First-principles data

half-Heusler CoHfSb by PBE+D3 → formation enthalpy -0.74 eV atom⁻¹
CrB-type scandium monosilicide by DFT-HSE06 → formation enthalpy -0.86 eV atom⁻¹
diiron arsenide in P4/nmm by r2SCAN+D3 → formation enthalpy -0.05 eV atom⁻¹
portlandite (hydrated lime) by DFT (LDA) → formation enthalpy -2.16 eV atom⁻¹ [measured: formation enthalpy -987 kJ/mol (298 K)]